First-principles data

formula; space group; case; theory; remark; result
Zr4ZnCdO; P-1; -; vdW-DF-cx; -; electronic density of states near the Fermi level (within about 0.4 eV) 0.818 states/eV per atom
BaPdCuSi; R3m; -; r2SCAN; -; electronic density of states near the Fermi level (within about 0.4 eV) 0.438 states/eV per atom
Ca2MgO3; P-3m1; (11-20) surface, 9.7 Å film; HSE06; -; calculated Eg 3.55 eV
SrY2O4; Cmcm; -; r2SCAN; doubtful; harmonic average of the effective mass of holes over crystal directions 1.498 m_e